DFT results

Crystal	System	Theory	Remark	Result
NH2 adsorbed on Ru(10-15) already carrying 5.9 C2H5 adsorbates per square nanometre	supercell area of 1.35 nm²	RPBE//rev-vdW-DF2	the same calculation in rev-vdW-DF2 missed its lab check on clean surfaces; the layer has a lower arrangement that the search missed; the search may have missed a lower arrangement of the layer	reaction energy of formation from gaseous NH3 and gaseous H2 0.15 eV; ΔE_ads relative to the clean surface (positive = weaker adsorption) 0.98 eV
the gas-phase reaction SiF3CH3 → SiF3CH2 + H	-	r²SCAN+rVV10//PBE0-D3(BJ)	not checked against measurements	molar enthalpy of reaction at 298 K 413.1 kJ/mol